[MACE-MPA-0 (machine-learned potential)] NiAgPt2 in R-3m: min. optical phonon freq. at Γ (imag. as negative) = 51.10 cm^-1
[MACE-MPA-0 (machine-learned potential)] KScPb2S6 in Amm2: min. optical phonon freq. at Γ (imag. as negative) = -41.88 cm^-1
[DFT-PBEsol] L12 Pt₃Zn: min. optical phonon freq. at Γ (imag. as negative) = 112.0 cm^-1
[MACE-MPA-0 (machine-learned potential)] Mn₂FePtPd₄ in Pmm2, no. 25 (remark: not the ground state): min. optical phonon freq. at Γ (imag. as negative) = 88.77 cm^-1
[vdW-DF-cx] In₂AlAs₃ in P3̄m1, no. 164: min. optical phonon freq. at Γ (imag. as negative) = 53.32 cm^-1
[SevenNet-l3i5 (machine-learned potential)] PbTiO₂Te in Pmm2, no. 25: min. optical phonon freq. at Γ (imag. as negative) = -141.6 cm^-1
[DFT-PBE] Sr₂ZrPbO₆ in P4/mmm, no. 123: min. optical phonon freq. at Γ (imag. as negative) = -89.89 cm^-1
[PET-MAD-S 1.6 (machine-learned potential)] Hg₂AsI in R3̄m, no. 166: min. optical phonon freq. at Γ (imag. as negative) = -37.46 cm^-1
[DFT-PBE] titanium orthosilicate in Cmmm, no. 65 (remark: doubtful): min. optical phonon freq. at Γ (imag. as negative) = 25.88 cm^-1, mean clamped-ion dielectric constant = 5.748, static refractive index n(0) averaged over directions = 2.398
[DFT-PBEsol] alpha-trilithium nitride, +3% isotropic strain within the (101̄0) plane (remark: doubtful): min. optical phonon freq. at Γ (imag. as negative) = -79.48 cm^-1, mean clamped-ion dielectric constant = 6.058
[DFT-PBEsol] Sc₂LuAlO₆ in P6̄m2, no. 187: min. optical phonon freq. at Γ (imag. as negative) = -152.6 cm^-1
[MACE-MPA-0 (machine-learned potential)] CrNbC₂ in P6̄m2, no. 187: min. optical phonon freq. at Γ (imag. as negative) = 178.7 cm^-1
[DFT-PBE] NbVW₂ in P2/m, no. 10: min. optical phonon freq. at Γ (imag. as negative) = 138.6 cm^-1
[PET-OMat-S (machine-learned potential)] GaAlAsSb in P3m1, no. 156: min. optical phonon freq. at Γ (imag. as negative) = 54.03 cm^-1
[DFT (LDA)] GaBPSb in P3m1, -0.8% biaxial strain in the (10-10) plane: min. optical phonon freq. at Γ (imag. as negative) = 72.71 cm^-1
[PET-MAD-S 1.6+D3(BJ) (machine-learned potential)] Al3As2Sb in Imm2, +2.4% uniaxial strain along [100], other dimensions held: min. optical phonon freq. at Γ (imag. as negative) = 78.75 cm^-1
[DFT-PBE] Si2N2O in Cmc21, -2.4% uniaxial strain along [010]: min. optical phonon freq. at Γ (imag. as negative) = 189.2 cm^-1, mean clamped-ion dielectric constant = 3.378, static refractive index n(0) averaged over directions = 1.838 [measured: unstrained Si2N2O (sinoite, Cmc21): refractive index 1.855 (at 589 nm, greatest principal value)]
[PET-OMat-S (machine-learned potential)] HfNb₂CrC₄ in R3m, no. 160: min. optical phonon freq. at Γ (imag. as negative) = 101.4 cm^-1
[MACE-MPA-0 (machine-learned potential)] lanthanum yttriate in P3̄m1, no. 164, -0.5% isotropic strain within the (101̄0) plane: min. optical phonon freq. at Γ (imag. as negative) = 67.93 cm^-1
[PET-OMAD-S (machine-learned potential)] InGa₂As₃ in I4̄m2, no. 119, +1.2% isotropic strain within the (001) plane: min. optical phonon freq. at Γ (imag. as negative) = 53.90 cm^-1
[DFT-PBEsol] KSr₂AsBr₂ in P6̄m2, no. 187: min. optical phonon freq. at Γ (imag. as negative) = 44.38 cm^-1
[DFT-PBEsol] MgZnSe₂ in R3m, no. 160: min. optical phonon freq. at Γ (imag. as negative) = 50.71 cm^-1
[PBE+D3(BJ)] TaSnSe₄ in P3̄m1, no. 164: min. optical phonon freq. at Γ (imag. as negative) = 26.33 cm^-1
[PET-OMat-S (machine-learned potential)] PtCo₂Ni in P3m1, no. 156: min. optical phonon freq. at Γ (imag. as negative) = 77.16 cm^-1
[PBE+D3(BJ)] YLuCl₆ in C2, no. 5, -1% [100] uniaxial strain: min. optical phonon freq. at Γ (imag. as negative) = 49.14 cm^-1
[DFT-PBE] aluminium antimonide in Pmmn, no. 59, +1.6% isotropic strain within the (100) plane: min. optical phonon freq. at Γ (imag. as negative) = 24.97 cm^-1
[MACE-MPA-0 (machine-learned potential)] ZrV₃N₄ in Pm3̄m, no. 221: min. optical phonon freq. at Γ (imag. as negative) = -129.5 cm^-1
[PET-OMat-S (machine-learned potential)] YScIn₂N₄ in P2/m, no. 10: min. optical phonon freq. at Γ (imag. as negative) = 101.9 cm^-1
[PET-OMAD-S (machine-learned potential)] Sn3Si7 in R3m: min. optical phonon freq. at Γ (imag. as negative) = 33.46 cm^-1
[PET-MAD-S 1.6 (machine-learned potential)] ZrSiS in P4/nmm, +1.6% uniaxial strain along [100], other dimensions held: min. optical phonon freq. at Γ (imag. as negative) = 129.5 cm^-1
[DFT-PBEsol] cubic sodium magnesium trifluoride (remark: doubtful: two programs disagree under PBEsol): min. optical phonon freq. at Γ (imag. as negative) = -49.71 cm^-1
[DFT-PBEsol] MgCd₂SeTe₂ in P3m1, no. 156, -1.6% [11̄00] uniaxial strain: min. optical phonon freq. at Γ (imag. as negative) = 26.12 cm^-1